Computed values

Calculations on SrMg9Ga2 (I41/amd) with r2SCAN yield an elastic constant (C11) of 71.4 GPa, an elastic constant (C12) of 26.8 GPa, an elastic constant (C13) of 21.7 GPa, an elastic constant (C33) of 73.3 GPa, an elastic constant (C44) of 19.8 GPa and an elastic constant (C66) of 25.0 GPa.